According to HSE06-D3(BJ)//r2SCAN+rVV10 with a CCSD(T) cluster correction, the etch step (*O)3SiCl + HF(g) → (*O)2SiClF + *OH (HF breaking the Si-O back bond) on chlorine-covered α-cristobalite SiO2(101) at 4.9 Cl atoms/nm² (A_cell = 1.63 nm²) (remark: not checked against measurements) has a binding energy of the reactant to the surface (negative if bound) of -0.19 eV and a reaction energy from separated reactants to product of 0.66 eV.
At the r2SCAN meta-GGA level, Hf-site Sc next to a missing O atom in baddeleyite-type hafnium oxide (global-minimum configuration found for each charge state) (remark: not checked against measurements) shows a charge-state -1 relaxation volume, Fermi level pinned to the valence band edge of -0.3 Å^3, a relaxation volume (charge state -1, electron reservoir at the CBM) of -1.2 Å^3, a strain derivative of the defect formation energy, dE_f/dε, for biaxial tension in the (001) plane, q = -1, EF at the VBM of -33 meV/% and a strain sensitivity of the charged-state formation energy at the VBM, q = -1, uniaxial tensile stress along [100], signed per unit tensile strain of -43 meV/%.
At the HSE06 on r2SCAN geometries level, an O atom (bonded to 2 Ga and 1 Zn; 2.48 Å from the defect) at an O vacancy holding one H (charge -1; as H on metal; the missing O was bonded to 2 Ga and 1 Zn; nearest metals Ga at 1.5 Å, Ga at 1.7 Å, Zn at 2.3 Å, Ga at 3.2 Å and Ga at 3.3 Å) in amorphous indium gallium zinc oxide with an atomic ratio of In:Ga:Zn = 1:3:2 (remark: such values missed their lab check; a learned potential made the glass; metals trap two of the electrons, and in HSE06 such forms are almost never as stable as charge +1) shows a ¹⁷O quadrupole coupling C_Q (eQV_zz/h) of 5.19 MHz.
According to ωB97M-V//ωB97X-D3(BJ), gaseous Ni(hfac) (name: (hexafluoroacetylacetonato)nickel) (remark: not checked against measurements; a ground state's spin is unsure) has an EA_ad of 1.44 eV.
At the ωB97X-D3(BJ) level, the gas-phase silyl-transfer TS leading from the reactants BBr3 and Si2Cl6 to the products BBr2SiCl3 and SiBrCl3 (on the singlet surface) shows an imag. freq. (abs. value) of 139 cm^-1, a d(B–Si) of the additional bond between the reactants of 2.37 Å, a Mayer bond order of the extra boron–silicon bond connecting the two reactant fragments of 0.33, a d(Br–Si) of the additional bond between the reactants of 2.76 Å, a Mayer bond order of the extra bromine–silicon bond connecting the two reactant fragments of 0.30 and a sum of Hirshfeld charges on the atoms of the first reactant of -0.03 e.
At the DD-r2SCAN level, Ga-site B next to a missing N atom in gallium nitride (μ_tot(q = +2) = 1 μB, μ_tot(q = +1) = 0 μB, q = +1 in a metastable atomic configuration) (remark: one charge is never the lowest (negative U)) shows a configuration coordinate displacement ΔQ for the +2/+1 transition of 3.81 amu^½ Å and a maximum ionic displacement between the +2 and +1 charge states of 0.28 Å.
According to r2SCAN ΔSCF on r2SCAN+rVV10 geometries, a Ta atom (in Cl4Ta; bonded to 4 Cl, and to 2 O of the surface) of reacted TaCl5 (split into Cl4Ta (on O and Zn) and Cl (on Zn)) on hydroxylated wurtzite ZnO(0001) surface with 5.6 OH per nm² in bridge sites (adsorption density 0.92 nm⁻²) (remark: not checked against measurements; the slab has an unscreened polarization field; other products may be lower; less sure for a transition metal in a compound) has an initial-state part of BE(Ta 4f7/2) − BE(4f7/2 of Ta bonded to 5 Cl in TaCl5 gas) of -3.21 eV.
At the r2SCAN meta-GGA level, HfN (space group Fm-3m) (in tension along [111], other stresses relaxed) (remark: past the first instability in r2SCAN) shows a length of the most stretched Hf–N bond at 20% tensile strain of 2.368 Å, a length of the most stretched Hf–N bond at 22.5% tensile strain of 2.387 Å, a length of the most stretched Hf–N bond at 25% tensile strain of 2.408 Å, a length of the most stretched Hf–N bond at 27.5% tensile strain of 2.429 Å, a length of the most stretched Hf–N bond at 30% tensile strain of 2.451 Å and a length of the most stretched Hf–N bond at 32.5% tensile strain of 2.474 Å.
At the ωB97M-V/SMD//B3LYP-D4 level, the Ge(SiH3)(OH)2-SiH3 cluster model of SiGe at the third transition state of germanium–silicon bond scission by OH⁻ in water (no further explicit waters, etchant at 1 mol/L, associative path; at this point: H transfer) shows a q_IAO(central Ge) of 1.30 e and a net atomic charge of the leaving Si from IAO population analysis of 0.02 e.
According to DD-RSH-CAM, Hf-site vanadium in 1T-hafnium disulfide (space group P-3m1) has a d_min(V–S), q = 0 of 2.30 Å, a V displacement from the ideal lattice site, charge state 0 of 0.08 Å, a d_min(V–S), q = -1 of 2.48 Å, a V displacement from the ideal lattice site, charge state -1 of 0.00 Å, a d_min(V–S), q = -2 of 2.56 Å and a V displacement from the ideal lattice site, charge state -2 of 0.00 Å.
According to HISS, interstitial N in monoclinic ZrO2 (space group P21/c) (net spin 0 μB at charge +1 and 1 μB at charge 0, in a metastable form at charge +1) (remark: a lower electronic state was found; one charge is never the lowest (negative U); one vibration describes it poorly; from an extrapolated curve; such values missed their lab check) has a mean number of phonons emitted (Huang–Rhys factor) on relaxing in charge state 0 from the charge +1 geometry of 140.
At the r2SCAN with HSE06 band edges level, Pd on Zn's site in zinc-blende ZnSe (space group F-43m) (remark: less sure for a partly filled d or f shell; the host's gap may be too narrow) shows a (0/+) level relative to the valence band maximum of 0.49 eV, a (0/+) level's depth below the conduction band minimum of 1.93 eV, a (−/0) level relative to the valence band maximum of 1.43 eV and a (−/0) level's depth below the conduction band minimum of 0.99 eV.
At the harmonic transition-state theory on optB88-vdW//rev-vdW-DF2 level, the reaction Rh(C2H4)2(Cp)* + H* → Rh(C2H4)2* + CpH* on Rh(100) (remark: the same calculation in rev-vdW-DF2 missed its lab check on barriers; an adsorbate's ring lies on the surface, and has nearly left its metal; the path may rise further; the barrier may be far too high, as the path may not begin at the reactant's lowest pose; only an estimate, as no saddle converged) shows a base-10 logarithm of the per-site forward rate constant in s⁻¹ at 200 °C and unit coverages of 2.2, a base-10 logarithm of the per-site forward rate constant in s⁻¹ at 300 °C and unit coverages of 4.0 and a base-10 logarithm of the per-site forward rate constant in s⁻¹ at 400 °C and unit coverages of 5.3.
At the DD-r2SCAN level, Si-site Sc next to Si-site Sc in 4H-silicon carbide (kk configuration on Si sites, total magnetic moment 1 μ_B for q = -1 and 0 μ_B for q = -2) (remark: the pair isn't bound at some charges; from an extrapolated curve; such barriers missed their lab check, and real ones can be far lower) shows a classical hole-capture energy barrier from the crossing of the configuration-coordinate curves, initial charge -2 of 0.46 eV.
At the PBEsol (partly with r2SCAN force constants) + T-matrix level, interstitial As in ZnInGaO4 (space group R3m) (ordered model, charge +3) (remark: not checked against measurements; the defect's scattering is probably a little low; a charged defect's resonance can depend on the cell's size; the real, disordered material conducts heat much less well; rough, as an atom is too loosely held to be harmonic) shows a lowest-lying phonon scattering resonance frequency, phase-shift derived, sharp or broad of 0.72 THz.
At the rev-vdW-DF2 level, a bilayer of GaSe-type Ga2SSe (S-Ga-Ga-Se from the bottom) on H-MoTe2 sliding from AbA BccB to AbA CaaC stacking (sites lettered from the bottom, anions in capitals, strained to a common lattice) (remark: not checked against measurements; sensitive to the choice of valence shells) shows an interlayer binding energy (in AbA BccB stacking) of 18.75 meV/Å², a sliding barrier (out of AbA BccB stacking) of 23.03 meV per unit cell, a sliding barrier per area (out of AbA BccB stacking) of 2.049 meV/Å², a sliding barrier (out of AbA CaaC stacking) of 9.86 meV per unit cell and a peak interlayer shear stress (out of AbA BccB stacking) of 450 MPa.